DFT results

Calculations on the reaction N-SiH2(NHtBu)* + H → N-SiH2* + tBuNH2 (ligand's removal by a hydrogen atom; following N-H* + SiH2(NHtBu)2 → N-SiH2(NHtBu)* + tBuNH2; the grafted Si is bonded to one NH of the surface) on (0001) surface of β-Si3N4 covered with NH2 (6.0 nm⁻²) and NH (6.0 nm⁻²) (periodic cell with a 1.50 nm² cross section) with r2SCAN+rVV10 (remark: the saddle covers only part of the step) yield a μz(TS) − μz(initial surface) per cell with z pointing out of the surface of -0.58 e Å.
Calculations on Bi on Al's site in Ga3AlP4 (P-43m) (an ordered alloy) with r2SCAN yield a no. of unpaired electrons for defect charge +2 of 0.0, a no. of unpaired electrons for defect charge +1 of 1, a no. of unpaired electrons for defect charge 0 of 0.0 and a local magnetic moment on the Bi atom in charge state +1, within its PAW sphere of -0.01 Bohr magnetons.
Calculations on a surface O atom (bonded to H and 2 Hf, and to Ta of the adsorbate; donating an H bond to O; 0.5 Å below the adsorbate-free surface's top heavy atom) beside the adsorbed product of the step O-H* + Ta(NMe2)5 → O-Ta(NMe2)4* + HNMe2 on hydroxylated monoclinic HfO2(001), with 7.6 bridging OH per nm² (coverage 0.95 per nm²) with PBEsol ΔSCF on r2SCAN+rVV10 geometries (remark: its lab check passed, but had no case like this; the product may have lower forms) yield an O 1s core-level binding energy (CLBE, from the surface's pre-adsorption vacuum level, aligned to one measured peak) of 536.72 eV and an O 1s chemical shift referenced to the substrate's own O 1s line of 1.32 eV.
With optB88-vdW//rev-vdW-DF2, we obtain for the reaction Ir(C2H4)2(Cp)* + O* → Ir(C2H4)2* + cyclo[CH(O)CHCHCHCH]* on Ir(211) (remark: the same calculation in rev-vdW-DF2 missed its lab check; an adsorbate's ring lies on the surface, and has nearly left its metal; the barrier may be far too high, as the path may not begin at the reactant's lowest pose; only an estimate, as no saddle converged) an E_act vs. separately adsorbed reactants of 2.29 eV.